* Co2TaGa (Fm-3m), (110) surface, ending in Co2TaGa over Co2TaGa: r²SCAN outward displacement of the outermost Co atoms relative to the slab centre -0.11 Å, outward displacement of the outermost Ta atoms relative to the slab centre -0.02 Å, outward displacement of the outermost Ga atoms relative to the slab centre 0.09 Å
* Ni3Cu (R-3m, #166), (10-11) surface plane, terminated by half a layer of Cu, with Ni beneath: r²SCAN outward displacement of the outermost Cu atoms relative to the slab centre -0.07 Å